## ZrMoTe4 (space group P21/m), Ta substituting for Zr, 25% Ta
DFT-LDA results
density of states N(E) averaged over approximately EF ± 0.4 eV: 0.458 states/eV per atom